Simulation summary

When Pt$_{2}$Mo [Immm, No. 71] ((010) single crystal, in-plane transport perpendicular to [100], fully diffuse surface scattering (p = 0)) is calculated with PBEsol + a Boltzmann size-effect model (remark: not checked against measurements; its bulk resistivity comes from a calculation that missed its lab check; the lattice has imaginary phonons at 295 K in one or more functionals), the thin-film resistivity at 295 K (5 nm thick) is 42.7 μΩ cm, the thin-film resistivity at 295 K (10 nm thick) is 33.9 μΩ cm and the thin-film resistivity at 295 K (20 nm thick) is 29.2 μΩ cm. We ran RPBE + a Boltzmann size-effect model on SnNi$_{3}$ [Pmmn, No. 59] (orientation-averaged, single crystal, fully diffuse surfaces, a < b) (remark: not checked against measurements; its bulk resistivity comes from a calculation that missed its lab check) and found that its thin-film resistivity at 295 K (5 nm thick) is 19.5 μΩ cm, its thin-film resistivity at 295 K (10 nm thick) is 14.4 μΩ cm, its thin-film resistivity at 295 K (20 nm thick) is 11.7 μΩ cm and its thin-film resistivity at 295 K (50 nm thick) is 10.1 μΩ cm.